First-principles data

Within r²SCAN+rVV10, beta-BiKS2 (remark: without LO-TO splitting) is found to have a top zone-centre optical mode of 258 cm-1. Within r²SCAN+rVV10 and r²SCAN, r-BN in R3m (remark: signs depend on the cell's orientation) is found to have a piezoelectric matrix element e15 (stress-charge form) of 0.02 C/m2, a piezoelectric matrix element e22 (stress-charge form) of -0.37 C/m2, a piezoelectric matrix element e31 (stress-charge form) of 0.04 C/m2 and a piezoelectric matrix element e33 (stress-charge form) of -0.13 C/m2. delta′-SrSiO3 in P21/c was studied in r2SCAN, where its square root of the per-axis mean-square displacement (MSD) of Sr at 298 K equals 0.086 Å, its square root of the per-axis mean-square displacement (MSD) of Si at 298 K equals 0.071 Å and its square root of the per-axis mean-square displacement (MSD) of O at 298 K equals 0.096 Å. tetragonal AlSr3HO4 in I4/mcm was studied in r2SCAN, where its square root of the per-axis mean-square displacement (MSD) of Sr at 298 K equals 0.084 Å, its square root of the per-axis mean-square displacement (MSD) of Al at 298 K equals 0.067 Å, its square root of the per-axis mean-square displacement (MSD) of O at 298 K equals 0.099 Å and its square root of the per-axis mean-square displacement (MSD) of H at 298 K equals 0.158 Å. scheelite-type VYO4 (600 K) was studied in r2SCAN, where its frequency at which the normalised accumulated lattice thermal conductivity reaches 50% equals 91 cm-1 and its frequency at which the normalised accumulated lattice thermal conductivity reaches 90% equals 287 cm-1. tetragonal silver mercury iodide Ag2HgI4 in I-4 was studied in r²SCAN+rVV10 and r²SCAN, where its elastic constant C16 equals 0.3 GPa. Within HSE06 with spin–orbit coupling, conduction electrons in triclinic C6H6AgClN4O4 in P-1 is found to have a Seebeck coefficient at 600 K and a carrier concentration of 1e+18 cm⁻³ of -731 uV/K, a Seebeck coefficient at 600 K and a carrier concentration of 1e+19 cm⁻³ of -533 uV/K, a Seebeck coefficient at 600 K and a carrier concentration of 1e+20 cm⁻³ of -334 uV/K and a Seebeck coefficient at 600 K and a carrier concentration of 1e+21 cm⁻³ of -134 uV/K. Within r²SCAN+rVV10, tetragonal zinc bromide ZnBr2 in I4_1/acd is found to have a phonon contribution to the Helmholtz free energy (T = 50 K) of 21 meV per atom, a phonon contribution to the Helmholtz free energy (T = 100 K) of 14 meV per atom, a phonon contribution to the Helmholtz free energy (T = 200 K) of -14 meV per atom, a phonon contribution to the Helmholtz free energy (T = 298 K) of -54 meV per atom, a phonon contribution to the Helmholtz free energy (T = 600 K) of -220 meV per atom and a phonon contribution to the Helmholtz free energy (T = 1000 K) of -499 meV per atom. NbNiGa in F-43m was studied in r2SCAN (remark: signs depend on the cell's orientation), where its piezoelectric matrix element e14 (stress-charge form) equals 0.12 C/m2. tetragonal aluminum bismuth arsenide Al2BiAs in I-42d was studied in r²SCAN and r²SCAN+rVV10, where its largest component of the Pockels tensor equals 1.41 pm/V, its maximum electro-optic figure of merit n³r equals 51.7 pm/V and its largest n³r divided by the dielectric constant along the field equals 3.99 pm/V. Within PBEsol, monoclinic nickel germanide Ni5Ge3 in C2/c is found to have a highest phonon energy ħω_max of 40 meV. Within PBEsol with spin–orbit coupling, B19 IrW is found to have a Drude plasma frequency in the a direction of 5.8 eV, a plasma frequency along the b axis of 6.5 eV and an ω_p (E ∥ c) of 5.7 eV.